Computed values

With r2SCAN+rVV10, we obtain for a free-standing (010) slab of monoclinic (P21/c) HfO2 with 6 cation layers (per face and per 26 Å² cell: 1 O exchanged, each for 2 Cl) (remark: not checked against measurements; the k-mesh can miss a band edge) an electron affinity from the bulk CBM, averaged over both surfaces of 4.05 eV.

With HSE06 on r2SCAN+rVV10 geometries, we obtain for a freestanding (100)-oriented antipolar Pbca ZrO2 thin film with a thickness of 6 cation layers (hkl in the 10.1 × 5.3 × 5.1 Å cell setting, 2 H2O/27 Å² adsorbed on each face) (remark: not checked against measurements; sensitive to the arrangement of H; the k-mesh can miss a band edge) an electron affinity from the bulk CBM, averaged over both surfaces of 2.64 eV.

With HSE06 on r2SCAN+rVV10 geometries, we obtain for a free-standing (011) slab of monoclinic (P21/c) Hf0.5Zr0.5O2 with 8 cation layers (Hf and Zr ordered on alternating planes, unpassivated) (remark: not checked against measurements; the k-mesh can miss a band edge) an electron affinity from the bulk CBM, averaged over both surfaces of 1.62 eV.

Calculations on a freestanding (100)-oriented film of rocksalt MgO (Fm-3m, 8 cation layers thick) (2×2 cell, with 2 × (O replaced by 2 F) on each face per 35 Å² cell) with one-shot HSE06 on r2SCAN+rVV10 orbitals and geometries (remark: not checked against measurements; the k-mesh can miss a band edge) yield an electron affinity from the bulk CBM, averaged over both surfaces of 0.69 eV.

With r2SCAN+rVV10, we obtain for a freestanding anatase (I41/amd) TiO2 (101) slab with 4 cation layers (2×1 supercell, 2 × (O adsorbed as peroxide) per 39 Å² cell on each surface) (remark: not checked against measurements; the k-mesh can miss a band edge) an electron affinity from the bulk CBM, averaged over both surfaces of 5.13 eV.

Calculations on an isolated slab of 8 cation layers cleaved from bulk α-Al2O3 (corundum, R-3c) along the (01-12) plane (indexed using lattice parameters 4.8, 4.8 and 13.0 Å, applied biaxial strain of -2%, nothing adsorbed) with one-shot HSE06 on r2SCAN+rVV10 orbitals and geometries (remark: not checked against measurements; the k-mesh can miss a band edge) yield an electron affinity from the bulk CBM, averaged over both surfaces of -0.33 eV.

Calculations on a freestanding GaN thin film with (10-10) orientation and 3 cation layers derived from the wurtzite structure (P63mc) (bare surfaces) with HSE06 on r2SCAN+rVV10 geometries (remark: not checked against measurements; the k-mesh can miss a band edge) yield an electron affinity from the bulk CBM, averaged over both surfaces of 3.32 eV.